{"compound": "Br₈HgNa₃Tl₃", "space_group": "R-3m, No. 166", "method": "r²SCAN+rVV10", "mean atoms-in-molecules (AIM) charge on Na [e]": 0.87, "mean atoms-in-molecules (AIM) charge on Tl [e]": 0.68, "mean atoms-in-molecules (AIM) charge on Hg [e]": 0.78, "mean atoms-in-molecules (AIM) charge on Br [e]": -0.68}
{"compound": "Cs₂LaNdSe₄", "space_group": "P2/m, No. 10", "method": "r²SCAN+rVV10 shifted to the HSE06 gap", "n(0)": 2.26, "electronic part of the relative permittivity (εel)": 5.12, "589 nm refractive index": 2.42, "Δn (long-wavelength limit)": 0.090, "Δn at 589 nm": 0.126, "threshold energy for direct absorption of 1 per micrometer [eV]": 3.08}
{"compound": "C13H18N4O3", "space_group": "C2/c", "method": "r²SCAN+rVV10", "electron band mass [m_0]": 5.10}
{"compound": "Cu₄HoIn", "space_group": "F-43m, No. 216", "method": "r2SCAN", "remark": "metallic, and in good metals electrons carry most of the heat", "bulk-to-shear modulus ratio": 1.97, "P-wave velocity VP [km s⁻¹]": 4.53, "transverse sound velocity [km s⁻¹]": 2.49, "average speed of sound [km s⁻¹]": 2.78, "θ_Debye [K]": 334, "minimum lattice thermal conductivity [W/mK]": 0.86}
{"compound": "RbCo2RhCl8", "space_group": "R-3", "method": "r²SCAN+U+rVV10", "conduction-band effective mass parallel to the ab plane [m_0]": 13, "effective electron mass in the c direction [m_0]": 38}
{"compound": "As₄Bi₆MgO₂₀", "space_group": "P-1, No. 2", "method": "r2SCAN", "bulk-to-shear modulus ratio": 1.72, "P-wave velocity VP [km s⁻¹]": 3.76, "transverse sound velocity [km s⁻¹]": 2.15, "average speed of sound [km s⁻¹]": 2.39, "θ_Debye [K]": 293, "minimum lattice thermal conductivity [W/mK]": 0.76}
{"compound": "SrP2S6", "space_group": "C2/c", "method": "r²SCAN+rVV10", "ΔHf [eV per atom]": -0.7}
{"compound": "In₃La₅O", "space_group": "I4/mcm, No. 140", "method": "r2SCAN", "CIE L*": 77, "colour parameter a*": -4, "CIELAB b* (+ yellow, − blue)": 8, "chroma C*": 9}
{"compound": "Cr₂V₃", "space_group": "I4/mmm, No. 139", "method": "r2SCAN", "total magnetic moment per atom [μB/atom]": 0.2}
{"compound": "Sr2Pd3Si", "space_group": "R-3m", "method": "r2SCAN", "strontium 4d density of states at the Fermi energy per eV per strontium atom": 0.43, "palladium 4d density of states at the Fermi energy per eV per palladium atom": 0.19, "silicon 3p density of states at the Fermi energy per eV per silicon atom": 0.29}
{"compound": "LaRhPb", "space_group": "P-62m", "method": "r2SCAN", "La 5d electron count per atom (filled states)": 2.1, "lanthanum 5d band centre (filled states only, Fermi level at zero) [eV]": -2.11, "La 4f electron count per atom (filled states)": 0.2, "lanthanum 4f band centre (filled states only, Fermi level at zero) [eV]": -1.45, "Rh 4d electron count per atom (filled states)": 8.4, "rhodium 4d band centre (filled states only, Fermi level at zero) [eV]": -2.03}
{"compound": "La₂S₆TiV", "space_group": "P2₁/c, No. 14", "method": "r2SCAN", "AFM ordering temperature (TN) [K]": 48, "mean-field estimate of the ordering temperature [K]": 64, "paramagnetic Curie–Weiss temperature [K]": -78, "width of the magnon spectrum [meV]": 12, "spin-wave velocity along the fastest direction [km s⁻¹]": 8.9, "slowest spin-wave velocity vsw [km s⁻¹]": 5.1}